Calculated properties

crystal	system	theory	remark	l = 0 component of the spin population in the atom's PAW augmentation sphere [electrons]	p contribution to the atom's net spin in its projector augmented-wave (PAW) sphere [electrons]	d component of the site-projected spin magnetisation (PAW sphere) [electrons]
amorphous InGaZnO4 of low density (5.53 g/cm³)	Ga atom (neighbours O at 1.81, 1.84, 1.87 and 1.90 Å; nearest metal Zn at 3.18 Å; 4.14 Å from the defect) at an O vacancy holding one H (charge 0; as H on metal; the missing O was bonded to 4 In; nearest metals In at 2.2 Å, In at 2.3 Å, In at 2.6 Å, In at 2.7 Å and Ga at 3.6 Å)	LAK on r2SCAN geometries	a learned potential made the glass; this form is never the stable one in HSE06	0.004	0.004	0.001